atomistic model 2 of the all-amorphous SiO2-on-InGaZnO4 stack, O atom (bonded to 1 Zn at 2.03 Å and 2 In at 2.09 to 2.10 Å; 2.6 Å from the defect's centre; 3.1 Å into the amorphous InGaZnO4 from the interface) at a Ga vacancy with added H (charge 0; 1.3 Å into the amorphous InGaZnO4 from the interface) in a stack; PBEsol ΔSCF on HSE06 geometries (remark: atoms' shifts narrowly missed their lab check; one small model of the interface; includes a wider rearrangement of the stack; atoms move off their sites); O 1s chemical shift from the average binding energy in the bulk-like region of the amorphous InGaZnO4 in the absence of the defect -0.64 eV; initial-state component of the O 1s binding-energy shift, referenced to the average peak position inside the pristine a-InGaZnO4 -0.41 eV; screening contribution to the O 1s binding-energy shift with respect to the average inside the a-InGaZnO4 without the defect -0.23 eV
amorphous In-Ga-Zn oxide (In:Ga:Zn = 10:1:1), random atom, defect-free; r2SCAN ΔSCF (remark: not checked against measurements; a learned potential made the glass); average O 1s binding energy shift of 56 sites with respect to the O average in the defect-free film 0.03 eV; O 1s chemical shift with respect to the average O 1s binding energy in the defect-free film, lowest of 56 sites -0.81 eV; O 1s core-level shift (CLS) from the mean O 1s BE of the defect-free film, maximum across 56 sites 1.23 eV; site-to-site variation (1σ) in the O 1s core-level shift across 56 sites 0.37 eV; chemical shift of the O 1s binding energy with respect to its average in the defect-free film, averaged over the 5 O atoms bound to 2 In and 1 Ga 0.22 eV; chemical shift of the O 1s binding energy with respect to its average in the defect-free film, averaged over the 3 O atoms bound to 2 In and 1 Zn -0.25 eV
amorphous oxide with a metal composition of In:Ga:Zn = 3:2:1, O atom (neighbours Zn at 1.97 Å (which has 4 O), Ga at 2.03 Å (5 O), In at 2.06 Å (4 O), In at 2.30 Å (6 O); 2.88 Å from the defect) at an O vacancy with one H 2.3 Å away (charge -1; as H on metal; the missing O was bonded to 2 In and 2 Ga; the metals nearest to the vacant site are In at 1.8 Å, Ga at 2.2 Å, In at 2.4 Å, Ga at 2.4 Å and In at 2.8 Å); LAK ΔSCF on r2SCAN geometries (remark: not checked against measurements; a learned potential made the glass; metals trap two of the electrons, and in HSE06 such forms are almost never as stable as charge +1; without the cell's charged background, about 0.2 eV higher per unit of positive charge); O 1s binding energy relative to the average for oxygen in the defect-free film 0.76 eV
monolayer WSe2 capped with amorphous HfO2, O atom (bonded to 3 Hf at 2.09 to 2.19 Å; 3.1 Å from the defect's centre; 4.6 Å into the amorphous HfO2 from the interface) at an O vacancy (charge +2; 6.4 Å into the amorphous HfO2 from the interface) in a stack; PBEsol ΔSCF on HSE06+D3(BJ) geometries (remark: atoms' shifts narrowly missed their lab check; one small model of the interface; includes a wider rearrangement of the stack; an unsure alignment; atoms move off their sites; the defect has rebonded away from its first site); ΔBE (O 1s, same atom, with defect minus without) 0.66 eV; O 1s initial-state shift referenced to the same atom without the defect 0.71 eV; core-hole screening contribution to the O 1s shift with respect to the same atom in the absence of the defect -0.05 eV
amorphous Ga-Zn-O with Ga:Zn = 5:1, O atom (neighbours Ga at 1.88 Å (which has 5 O), Zn at 1.91 Å (4 O), Ga at 2.01 Å (5 O)), quenched structure 3, no defects; LAK ΔSCF on r2SCAN geometries (remark: not checked against measurements; a learned potential made the glass); O 1s binding energy relative to the average for oxygen in the defect-free film -0.82 eV
bare W(110) slab, O atom (bonded to O) of intact adsorbed O2, coverage 0.88 × 10¹⁴ cm⁻²; r2SCAN ΔSCF on r2SCAN+rVV10 geometries (remark: not checked against measurements; at best metastable, as a reacted form is lower); XPS chemical shift of O 1s vs. O bonded to 2 H in H2O(g) (adsorbate-free surface work function added) -4.84 eV; O 1s binding-energy shift excluding final-state relaxation, with the pre-adsorption surface work function added (reference: O bonded to 2 H in gas-phase H2O) 1.16 eV; final-state (FS) term of the O 1s CLS (ref. O bound to 2 H in H2O gas, adsorbate-free surface WF added) -6.00 eV
beta-Ga2O3 (010) (clean surface), O atom (bonded to C, and to Ga of the surface; O-C 1.17 Å, O-surface Ga 2.17 Å) of intact adsorbed Mo(CO)6, coverage 0.73 × 10¹⁴ cm⁻²; HSE06 ΔSCF on r2SCAN+rVV10 geometries (remark: not checked against measurements; the surface is metastable, as it has a lower form); ΔEB(O 1s) vs. O bonded to C in gas-phase molybdenum hexacarbonyl -0.20 eV
am-HfO2 with a surface F concentration of 6.7 at./nm², O atom (bonded to H and C; donating an H bond to F) of intact adsorbed acetic acid, coverage 0.84 × 10¹⁴ cm⁻²; r2SCAN ΔSCF on r2SCAN+rVV10 geometries (remark: not checked against measurements; one small patch, and a learned potential made the glass; the surface is metastable, as it has a lower form; at best metastable, as a reacted form is lower; a bond of the surface opens); O 1s CLS vs. gaseous AcOH (O site bonded to H and C) -0.01 eV; initial-state contribution to the O 1s core-level shift relative to O bonded to H and C in gaseous AcOH 1.35 eV; final-state contribution to the O 1s core-level shift vs. gas-phase AcOH O bonded to H and C -1.36 eV
adsorbate-free hexagonal La2O3(0001), surface O atom (bonded to 4 La; 1.1 Å below the adsorbate-free surface's top heavy atom) beside reacted SiH2I2 (split into H2ISi (on La and O) and I (on La)), coverage 0.83 × 10¹⁴ cm⁻²; r2SCAN ΔSCF on r2SCAN+rVV10 geometries (remark: its lab check passed, but had no case like this; the substrate's O line converged slowly; other products may be lower; a little less sure, as it converged slowly); O 1s binding energy shift relative to the substrate peak -0.32 eV; O 1s XPS shift due to final-state effects, measured from the substrate's own peak 0.08 eV
amorphous oxide with a metal composition of In:Ga:Zn = 3:1:1, O atom (neighbours In at 2.20 Å (which has 6 O), In at 2.25 Å (6 O), In at 2.34 Å (6 O), In at 2.44 Å (4 O); 3.35 Å from the defect) at an O vacancy holding one H (charge -1; as H on metal; the missing O was bonded to 4 In; nearest metals In at 2.2 Å, In at 2.3 Å, In at 2.5 Å, In at 2.6 Å and Ga at 3.5 Å); HSE06 ΔSCF on r2SCAN geometries (remark: not checked against measurements; a learned potential made the glass; it may ionize in a larger cell; metals trap two of the electrons, and in HSE06 such forms are almost never as stable as charge +1; without the cell's charged background, about 0.2 eV higher per unit of positive charge); O 1s binding energy relative to the average for oxygen in the defect-free film -1.15 eV
SiO2(101) (α-cristobalite, single SiOH: 4.9 nm⁻²), O atom (in ClHO2V; bonded to H and V; accepting an H bond from O, donating an H bond to O) of the adsorbed product of the step O-VOCl2* + H2O → O-VOCl(OH)* + HCl (earlier: VOCl3 binds at O-H and loses Cl as HCl), coverage 0.61 × 10¹⁴ cm⁻²; PBEsol ΔSCF on r2SCAN+rVV10 geometries (remark: not checked against measurements; the product may have lower forms); chemical shift ΔEb of the oxygen 1s binding energy relative to oxygen bonded to vanadium in VOCl3 vapour -0.75 eV
a-HfO2/a-SiO2 stack, O atom (bonded to 2 Si at 1.69 to 1.71 Å and 1 Hf at 2.40 Å; 3.3 Å from the defect's centre; 1.5 Å into the amorphous SiO2 from the interface) at interstitial O (charge -2; 1.4 Å into the amorphous SiO2 from the interface) in a stack; r2SCAN ΔSCF on HSE06 geometries (remark: atoms' shifts narrowly missed their lab check; one small model of the interface; includes a wider rearrangement of the stack; includes this model's interface dipole); O 1s chemical shift from the average binding energy in the bulk-like region of the amorphous HfO2 in the absence of the defect 1.82 eV
amorphous In-Ga-O with In:Ga = 2:1, O atom (neighbours Ga at 1.95 Å (which has 5 O), In at 2.11 Å (6 O), In at 2.22 Å (6 O), In at 2.26 Å (6 O); 2.74 Å from the defect) at interstitial H (charge -1; as H on metal; nearest metals In at 1.9 Å, In at 1.9 Å, Ga at 2.6 Å, In at 3.2 Å and Ga at 3.3 Å); r2SCAN ΔSCF (remark: not checked against measurements; a learned potential made the glass; usually not the lowest form at this charge; includes a lasting rearrangement of the glass; without the cell's charged background, about 0.2 eV higher per unit of positive charge); O 1s binding energy relative to the average for oxygen in the defect-free film -0.65 eV
Si(110):H with a single H on every topmost Si atom, O atom (in CH3O2; bonded to H and C) of reacted HCOOH (turned into CH3O2 (with H from the slab, on Si)), coverage 0.80 × 10¹⁴ cm⁻²; PBEsol ΔSCF on r2SCAN+rVV10 geometries (remark: not checked against measurements; other products may be lower); O 1s CLS vs. gaseous HCOOH (O site bonded to H and C) -2.99 eV
amorphous Al2O3 on amorphous In3GaZn2O8, O atom (bonded to 2 Al at 1.93 to 1.98 Å, 1 Zn at 1.98 Å and 1 In at 2.18 Å; 3.0 Å from the defect's centre; 0.5 Å into the amorphous In3GaZn2O8 from the interface) at an In vacancy with added H (charge -2; 2.3 Å into the amorphous In3GaZn2O8 from the interface) in a stack; r2SCAN ΔSCF on HSE06 geometries (remark: atoms' shifts narrowly missed their lab check; one small model of the interface; includes a wider rearrangement of the stack; atoms move off their sites); O 1s chemical shift from the average binding energy in the bulk-like region of the amorphous In3GaZn2O8 in the absence of the defect -0.55 eV
amorphous In-Ga-O with In:Ga = 1:1, O atom (neighbours Ga at 1.86 Å (which has 4 O), In at 2.12 Å (5 O), In at 2.14 Å (5 O); 2.19 Å from the defect) at an O vacancy (charge +2; the missing O was bonded to 1 In and 2 Ga; nearest metals Ga at 1.8 Å, Ga at 2.3 Å, In at 2.5 Å, In at 3.1 Å and In at 3.4 Å); r2SCAN ΔSCF (remark: not checked against measurements; a learned potential made the glass; without the cell's charged background, about 0.2 eV higher per unit of positive charge); O 1s binding energy relative to the average for oxygen in the defect-free film 0.41 eV